Computed values

an As vacancy with added H near the interface of Al2O3 on cation-terminated In0.5Ga0.5As(001), 4.9 Å into the In0.5Ga0.5As from interface 1, the upper cation-terminated (001) face of In0.5Ga0.5As against Al2O3 / HSE06 (remark: one site in one model; shallow levels aren't counted) / charge state with minimum formation energy at the In₀.₅Ga₀.₅As VBM 2 e / q (E_F at In₀.₅Ga₀.₅As CBM) 0.00 e
H_i near the interface of In₀.₅Ga₀.₅As grown pseudomorphically on InP(001), d = 1.1 Å from interface 1 into InP, 1 P bond(s) for q = +1, 2 In bond(s) for q = -1 / TASK (remark: one site in one model; shallow levels aren't counted; its depth differs with its charge) / charge state with minimum formation energy at the In₀.₅Ga₀.₅As VBM 1 e / q (E_F at In₀.₅Ga₀.₅As CBM) -1 e